First-principles data

cubic intermetallic NbNi₅ (space group F4̄3m), V_Nb×, 24-atom simulation cell, Nb-rich chemical potentials / r2SCAN+rVV10 / defect formation energy 5.30 eV
intermetallic Ti₂ZnAl₃, (100) thin film, thickness t ≈ 8 Å (ordered-cell indices), In substitution at the outermost Al sites / WC / work function 4.08 eV
delafossite LaCuO₂ (space group R3̄m), Mo_Cu, substitution level 1/8 / HSE (remark: doubtful: differences from other cells or methods may come from unequal k-meshes, smearings or other settings) / largest atomic spin magnetic moment 2.492 μ_B
tetragonal intermetallic V₂Sn(100) (space group I4/mmm), d_slab = 6.5 Å / GGA-PBEsol (remark: doubtful) / electronic density of states near the Fermi level (within about 0.2 eV) 1.090 states/eV per atom
stannite-type Ag₂ZnSnS₄, Hg_Ag, substitution level 1/8 / GGA-PBEsol / substitution energy E_sub 0.45 eV
orthorhombic intermetallic SrLa₅Ag₆ (space group Cmmm) / MACE-MPA-0 (machine-learned potential) / isotropic shear modulus μ (Hill approximation) 17.13 GPa / VRH-averaged elastic modulus E 45.53 GPa / Poisson's ratio from the Hill-averaged bulk and shear moduli 0.329 / polycrystalline longitudinal sound velocity 3.105 km/s / S-wave velocity of the polycrystalline material 1.568 km/s / elastic Debye temperature θD 171.6 K
rhombohedral CdZn₃Se₃Te (space group R3m), In_Cd, substitution level 1/4 / HSE / calculated largest Eg near the Fermi energy 1.391 eV / calculated highest occupied to lowest unoccupied eigenvalue gap 0.000 eV
hexagonal intermetallic CrRh₅ (space group P6̄2m) / r2SCAN+rVV10 / electronic density of states near the Fermi level (within about 0.2 eV) 1.109 states/eV per atom
orthorhombic intermetallic Cs₂MgSn (space group Cmcm) / HSE / isotropic shear modulus μ (Hill approximation) 5.13 GPa / VRH-averaged elastic modulus E 13.40 GPa / Poisson's ratio from the Hill-averaged bulk and shear moduli 0.307 / polycrystalline longitudinal sound velocity 2.290 km/s / S-wave velocity of the polycrystalline material 1.209 km/s / elastic Debye temperature θD 110.4 K
tetragonal calcium scandium rhodium phosphide Ca₂ScRh₇P₃ (space group I4̄m2), V_Ca×, 26-atom host supercell / TASK / electronic density of states near the Fermi level (within about 0.4 eV) 0.570 states/eV per atom
rhombohedral potassium platinum phosphide K₄PtP₂ (space group R3̄m), Ba_K (6-fold site), substitution level 1/16 / SG4 (remark: doubtful: a missing or small moment may come from starting with too little spin, or none) / electronic density of states near the Fermi level (within about 0.4 eV) 0.641 states/eV per atom
Pt2Cu3Al2 (space group R3m), (11-20) surface, 6.9 Å film / HSE (remark: doubtful: it includes the strain energy of another functional's geometry) / surface energy per unit area 1.46 J m⁻²
monoclinic RhSbSe₄ (space group C2/m), two-dimensional crystal, 1L / DFT-LDA / E_vac − E_CBM 4.97 eV
Ba2YAuO6 (space group Fm-3m), Cl substituting for O, 1 in 24 / HSE (remark: doubtful: the run may have ended in a false, metastable or unconverged electronic or spin state) / calculated largest Eg near the Fermi energy 2.155 eV / calculated highest occupied to lowest unoccupied eigenvalue gap 0.000 eV
monoclinic strontium iridium copper oxide SrIrCuO₅ (space group C2/c), V_Ir×, 32-atom host supercell / BEEF-vdW (remark: doubtful: the cell, or its vacuum, may be too small for this result) / electronic density of states near the Fermi level (within about 0.4 eV) 0.703 states/eV per atom / spin polarization around the Fermi energy 7.00 % / net magnetic moment of the simulation cell (spin only) 1.116 μ_B / largest atomic spin magnetic moment 0.397 μ_B
orthorhombic intermetallic Fe₆Ni₈AlGa (space group Cmmm) / GGA-PBEsol / atomic volume 11.0 Å^3/atom